Simulation summary

Task: estimate the r2SCAN result for a Zn atom (bonded to 4 O; 2.12 Å from the defect) at an O vacancy holding two H (charge +2; as one H on metal and a hydroxyl; the missing O was bonded to 2 In and 1 Zn; nearest metals In at 2.1 Å, Zn at 2.1 Å, In at 2.2 Å, Ga at 2.9 Å and Zn at 3.4 Å) in amorphous InGaZnO4 (cooled at 3 K/ps) (remark: such values missed their lab check; a learned potential made the glass).
Answer: ⁶⁷Zn quadrupole coupling C_Q (eQV_zz/h) 28.4 MHz and η (EFG) 0.70